r²SCAN run on B substituting for Si in plane 4 (site 3, 4 Si neighbors) at the a-Ti₀.₅₀Si₀.₅₀/Si interface, sample 6 finished: extra volume due to the impurity atom = -11.3 Å³, energy retained once the dopant has been removed = 0.00085 eV, unrecovered volume change after removing the dopant (magnitude) = 0.0076 Å³
r²SCAN run on Sn substituting for Si in plane 2 (site 2, 4 Si neighbors) at the a-Ti₀.₃₃Si₀.₆₇/Si interface, sample 4 finished: extra volume due to the impurity atom = 5.61 Å³, energy retained once the dopant has been removed = 0.00036 eV, unrecovered volume change after removing the dopant (magnitude) = 0.056 Å³